Calculated properties

formula	symmetry	theory	cell volume per atom [Å³ per atom]
Sc2CrO5	Imm2, no. 44	r2SCAN+U	12.3